Calculated properties

Crystal; Space group; Case; Method; Remark; Result
MgCd3Zn2O6; Pm; Fe substituting for Zn (site 1 of 2), 1 in 4; r²SCAN+rVV10; doubtful: it includes the strain energy of another functional's geometry; ΔE_sub 0.42 eV
ordered Cd₀.₇₅Zn₀.₂₅S₀.₇₅Te₀.₂₅; Pm, monoclinic; -; PET-MAD-S 1.6 (machine-learned potential); -; bulk modulus B 56 GPa
Rh6B2Sn3Bi2; P-62m; Pd substituting for Rh, 1 in 12; DFT-LDA; -; DOS within ~0.4 eV of EF 0.451 states/eV per atom
HfSn₂S₂Se₄; P3m1, trigonal; substitutional nitrogen on the sulfur site (NS) (next to 3 Hf), 1/8 substitution; r²SCAN+D3(BJ); doubtful: the moment doesn't fit the electron count, so bands are partly filled on this k-mesh; "net spin magnetisation per cell 0.556 μB; maximum local spin moment 0.187 μB"
ZrNi₂Si₆; Immm, orthorhombic; -; DFT (PBEsol); -; DOS within ~0.4 eV of EF 0.407 states/eV per atom
Sc₄ZnSeS₂; P2/m, monoclinic; -; MACE-MPA-0 (machine-learned potential); -; average volume per atom 18.9 A^3/atom
Fe11Si5; Pm-3m; Ni substituting for Fe (next to 3 Fe and 5 Si), 1 in 22; mBEEF; -; "DOS within ~0.4 eV of EF 0.484 states/eV per atom; spin polarization near the Fermi level 44.64 %; net spin magnetisation per cell 26.04 μB; maximum local spin moment 2.839 μB"
Y6C2N; C2/m; (010) surface, 3.5 Å film; r2SCAN meta-GGA; -; DOS within ~0.2 eV of EF 0.833 states/eV per atom